Simulation summary

HSE gives tetragonal AuInPd$_2$ intermetallic (#99) a volume of 17.1 Å³ per atom. AFQMC gives rock-salt BaO (Fm-3m) (at 4 GPa) a volume of 20.2 Å³ per atom. r²SCAN predicts that YInCu2O4 (R-3m) (1 + 1 superlattice) has a volume of 14.6 Å³ per atom. HSE predicts that monoclinic K$_2$Cd$_2$OSe$_2$ (#12) ((010) biaxial strain, ε = +1.5%) has a volume of 26.5 Å³ per atom. GGA-PBEsol predicts that rhombohedral calcium magnesium selenide CaMgSe$_2$ (#160) has a volume of 22.8 Å³ per atom. PBEsol+D3(BJ) gives monoclinic barium cadmium gallium oxide Ba$_2$CdGa$_2$O$_6$ (#12) a volume of 15.4 Å³ per atom. LDA predicts that rhombohedral RuCuAl$_4$ intermetallic (#166) has a volume of 15.9 Å³ per atom. MACE-MPA-0 (machine-learned potential) predicts that monoclinic hafnium zirconium nitride HfZr$_2$N (#5) has a volume of 17.9 Å³ per atom. r²SCAN gives orthorhombic ordered Mg$_{0.8}$Zn$_{0.2}$O (#71) ((010) biaxial strain, ε = -2%) a volume of 9.1 Å³ per atom. r²SCAN gives α-RbN$_3$ (#140) a volume of 18.6 Å³ per atom. WC predicts that tetragonal cesium beryllium arsenide CsBeAs (#129) has a volume of 25.7 Å³ per atom. GGA-PBEsol predicts that trigonal CsRbTeF$_6$ (#143) has a volume of 18.8 Å³ per atom.